formula & symmetry & functional & remark & near-Fermi-level density of states (DOS, window half-width ≈ 0.2 eV) [states/eV per atom] \\
\hline
orthorhombic Cu3Mg2O5 & Imm2, #44 & GGA-PBEsol & doubtful & 0.381 \\